CdPb₄Se₅ (I4/mmm, #139) / r2SCAN / elastic Debye temperature: 194.2 K
Cs₂SCl₄Br₂ (I4/mmm, #139) / LDA / elastic Debye temperature: 199.4 K